Simulation summary

Crystal & Case & Method & Remark & E_seg at the most favorable segregation site, relative to a substitutional site in bulk Si (negative if bound) [eV] \\
\hline
Au substituting for Si at the Σ13 (510)[001] symmetric tilt grain boundary in diamond-cubic Si & q = 0, boundary area per solute 1.51 nm² & DFT (r2SCAN) & not checked against measurements & -0.81 \\